Q: What does r²SCAN give for Al7Cu2Ca3 (10-11) (R-3m) (terminated by Al over Ca and Cu)?
A: The work function is 3.40 eV.

Q: What does r²SCAN give for the (100) surface of ZrMnRh2 (P4/mmm) (ending in MnRh over ZrRh)?
A: The work function is 4.05 eV.

Task: estimate the r²SCAN result for ScB4 (1 1 1) (P4/mbm) (terminated by 2 Sc over 2 B).
Answer: work function 2.95 eV

Q: What does r²SCAN give for GaIn2Sc3 (1 0 0) (P4/mmm) (terminated by half a plane of In2Ga over 3 Sc)?
A: The work function is 3.94 eV.

Task: estimate the r²SCAN result for PtNiSi2 (1 1 -1) (P21/m) (terminated by Ni over Si).
Answer: work function 4.90 eV

Q: What does r²SCAN give for RuNiY2 (0 0 1) (P4/mmm) (terminated by Ni over Y)?
A: The work function is 4.14 eV.

Q: What does r²SCAN give for Nb7P4 (3 1 -3) (C2/m) (terminated by NbP over P)?
A: The work function is 4.11 eV.

Task: estimate the r²SCAN result for Co7Nb2 (0 1 0) (Fmmm) (terminated by Nb2Co over 2 Co).
Answer: work function 4.28 eV

Q: What does r²SCAN give for AlPtZr (11-21) (P-62m) (terminated by PtAl over Zr)?
A: The work function is 4.33 eV.

Task: estimate the r²SCAN result for PtDyP (0001) (P-6m2) (terminated by half a plane of Dy over PtP).
Answer: work function 2.30 eV

Q: What does r²SCAN give for Pd6Mg5Si (0 0 1) (Cmmm) (terminated by 3 Mg over 3 Pd)?
A: The work function is 3.10 eV.

Q: What does r²SCAN give for Ru3TaSc2 (1 1 0) (Cmmm) (terminated by Sc over Ru and Sc)?
A: The work function is 3.29 eV.